Computed values

## SnPbS2 [Amm2]
r2SCAN+rVV10 results
formation energy: -0.6 eV/atom

## ZnBa2O2Cl2 [C2/m]
SevenNet-l3i5 (machine-learned potential) results
formation energy: -2.3 eV/atom

## HgCs [P-1]
MACE-MPA-0 (machine-learned potential) results
formation energy: -0.2 eV/atom

## Fe6GaAl [P4/mmm]
SevenNet-0 (machine-learned potential) results
formation energy: -0.2 eV/atom

## Ru2YAsP [I4mm]
HSE06 hybrid DFT results
remark: doubtful: it includes the strain energy of another functional's geometry
formation energy: -1.1 eV/atom

## Cu2ZnGeSe4 [Aem2]
r2SCAN meta-GGA results
formation energy: -0.4 eV/atom

## FeY8Sb3Te4 [R-3m]
MACE-MPA-0 (machine-learned potential) results
formation energy: -1.1 eV/atom

## ordered Cd0.5Hg0.5Se0.25Te0.75 [Amm2]
r2SCAN meta-GGA results
formation energy: -0.4 eV/atom

## HfBaSb2O8 [C2/m]
mBEEF results
formation energy: -2.4 eV/atom

## TiCuIn2S4 [Amm2]
DFT-LDA results
formation energy: -0.6 eV/atom

## Hf2NbSb [P4/mmm]
RPA@r2SCAN results
formation energy: -0.4 eV/atom

## GaIn2Ti9N3 [P-3m1]
r2SCAN meta-GGA results
formation energy: -1.0 eV/atom

## W2TaS4Se2 [P3m1]
HSE06+D3(BJ) results
remark: doubtful: it includes the strain energy of another functional's geometry
formation energy: -0.9 eV/atom

## ZrGe [P6_3/mmc]
RPA@r2SCAN results
formation energy: -0.6 eV/atom

## MnMgSi [P4/nmm]
GGA-PBEsol results
formation energy: -0.3 eV/atom

## Pt3ReY2Si4 [P-4m2]
r2SCAN meta-GGA results
formation energy: -1.1 eV/atom

## Co3Ge2Te2 [R-3m]
GGA-PBEsol results
formation energy: 0.1 eV/atom

## Cu3SiTe4 [I-42m]
PET-OMat-S (machine-learned potential) results
formation energy: -0.1 eV/atom

## AgNiCu2Co2 [Amm2]
GGA-PBEsol results
formation energy: 0.3 eV/atom

## Al4Ni2CoRu [Amm2]
GGA-PBEsol results
formation energy: -0.7 eV/atom

## CoIr7 [I4/mmm]
MACE-MPA-0 (machine-learned potential) results
formation energy: 0.0 eV/atom

## InSc2O [R-3m]
GAM results
formation energy: -1.4 eV/atom

## ordered Hf0.4Zr0.6Se0.8Te1.2 [Cm]
r2SCAN+D3(BJ) results
formation energy: -1.2 eV/atom

## GaCaP2O8 [C2/m]
AM05 results
remark: doubtful: it includes the strain energy of another functional's geometry
formation energy: -2.2 eV/atom

## Y3SiC [Pm-3m]
r2SCAN meta-GGA results
formation energy: -0.6 eV/atom

## In2Pd5Mg [I4/mmm]
HSE06 hybrid DFT results
formation energy: -0.7 eV/atom

## AlCo3Mo2 [Cmmm]
GGA-PBEsol results
formation energy: -0.1 eV/atom

## ZnRb2Po2 [Ibam]
N12 results
remark: doubtful: it includes the strain energy of another functional's geometry
formation energy: -0.6 eV/atom

## Bi2Sr3Se6 [R-3m]
MACE-MPA-0+D3(BJ) (machine-learned potential) results
formation energy: -1.4 eV/atom

## Ti2CrSiC4 [P3m1]
HSE06 hybrid DFT results
remark: doubtful: it includes the strain energy of another functional's geometry
formation energy: 0.0 eV/atom

## GaZr3C [Pm-3m]
TPSS results
formation energy: -0.6 eV/atom

## MgCoGa [P4/nmm]
WC results
remark: doubtful: it includes the strain energy of another functional's geometry
formation energy: -0.2 eV/atom